crystal, space group, case, functional, remark, result
Cd4ZnSTe4, Cm, "neutral Te vacancy (site 2 of 4), 30-atom cell, from the pure elements", vdW-DF-cx, doubtful: it includes the strain energy of another functional's geometry, formation enthalpy 2.4 eV
tetragonal ThNAt, No. 129, "oxygen-for-nitrogen substitution (O_N), 1 out of 8", r2SCAN+rVV10, -, calculated max. energy gap near EF 2.850 eV; calculated energy gap between occupied and unoccupied states 0.000 eV
monoclinic ordered Zr₀.₅Ti₀.₅Se₂, No. 12, "neutral titanium on the zirconium site (Ti_Zr), pure-element reservoirs, 36-atom supercell", rVV10, -, formation enthalpy 0.7 eV
orthorhombic SrLaAuSTe₂, No. 63, "neutral lanthanum on the gold site (La_Au), pure-element reservoirs, 36-atom supercell", PBEsol, -, formation enthalpy 0.0 eV
monoclinic manganese metagermanate, -, "gallium-for-germanium substitution (Ga_Ge), 1 out of 8", r2SCAN, not the ground state, a 9.872 angstrom; length of lattice vector b 9.185 angstrom; lattice parameter c 5.279 angstrom; average of the 4 shortest interatomic distances from the doping site 1.852 angstrom; change in average atomic volume -1.351 %
Mn2FeCo, R3m, "(11-20) surface, 6.1 Å film", PBEsol, "doubtful: the cells may be in different spin or electronic states, so their differences needn't come from the stated change", magnetic moment 1.0 μB/atom
Hf5C4N, C2/m, -, r2SCAN, -, a 10.83 angstrom; length of lattice vector b 3.268 angstrom; lattice parameter c 8.000 angstrom
TiMnGa4, P4/mmm, "Hf substituting for Ti, 1 in 4", vdW-DF-C09, -, electronic density of states near the Fermi level (within about 0.4 eV) 0.329 states/eV per atom
rhombohedral HfZr₃WC₅, No. 160, "tantalum-for-hafnium substitution (Ta_Hf), 1 out of 4", r2SCAN+SOC, "doubtful: the cells may differ in a second way, such as a distortion that only some of them made, so their differences needn't come from the stated change", ΔE_sub 0.6 eV
orthorhombic La₂CuSn₆(010), No. 38, thickness t = 4.5 Å, HSE06, doubtful, electronic density of states near the Fermi level (within about 0.2 eV) 0.484 states/eV per atom
monoclinic La₆AsP₂Se₃, No. 12, "neutral arsenic self-interstitial (Asᵢ), pure-element reservoirs, 36-atom supercell", PBEsol, -, formation enthalpy 1.8 eV
Hg3Zn5S3Se5, P3m1, "Ag substituting for Hg (next to 4 S), 1 in 9", r2SCAN, doubtful, total spin moment per cell 0.249 μB; largest atomic spin magnetic moment 0.040 μB
tetragonal MnPd₄(110), No. 87, thickness t = 8.6 Å, HSE06, not the ground state, calculated E_gap 0.0 eV
orthorhombic Pd₃Au₂Mg, No. 65, -, r2SCAN, -, calculated E_gap 0.0 eV
orthorhombic Mo₂Ir₃B₅, No. 44, "neutral boron vacancy (V_B) (site 3 of 3), pure-element reservoirs, 50-atom supercell", PBEsol, -, formation enthalpy 2.5 eV
hexagonal CaCo₅, No. 191, "tantalum-for-calcium substitution (Ta_Ca), 1 out of 6", r2SCAN, -, a 4.951 angstrom; lattice parameter c 3.883 angstrom; average of the 18 shortest interatomic distances from the doping site 2.966 angstrom; change in average atomic volume -2.318 %
cubic IrIn₂, No. 225, -, PET-OMat-S (machine-learned potential), -, volume 22 Å³ per atom
hexagonal MnCoGe(101̄0), No. 189, thickness t = 15.8 Å, HSE06, -, electronic density of states near the Fermi level (within about 0.2 eV) 0.165 states/eV per atom; spin polarization near EF 54.53 %; largest atomic spin magnetic moment 4.017 μB
Y8C4Bi, C2/m, "neutral Y vacancy (site 2 of 4), 26-atom cell, from the pure elements", LDA, doubtful: it includes the strain energy of another functional's geometry, formation enthalpy 3.3 eV
trigonal MgSnCoF₆(112̄0), No. 149, thickness t = 10.6 Å, WC, doubtful: it includes the strain energy of another functional's geometry, surface energy per unit area 0.6 J/m2
NiAs-type titanium monoselenide, No. 194, "sodium-for-titanium substitution (Na_Ti), 1 out of 18", r2SCAN, -, a 3.491 angstrom; lattice parameter c 6.666 angstrom; average of the 6 shortest interatomic distances from the doping site 2.685 angstrom; change in average atomic volume 2.564 %
tetragonal TiCo₂Al₅, No. 139, -, PBEsol, -, electronic density of states near the Fermi level (within about 0.4 eV) 0.497 states/eV per atom
VB2F8, C2/m, "neutral Li interstitial, 33-atom cell", r2SCAN+D3(BJ), -, total spin moment per cell 10 μB; largest atomic spin magnetic moment 2.738 μB
trigonal Sr₃Fe₂SnO₉, No. 164, -, HSE06, -, calculated E_gap 0.0 eV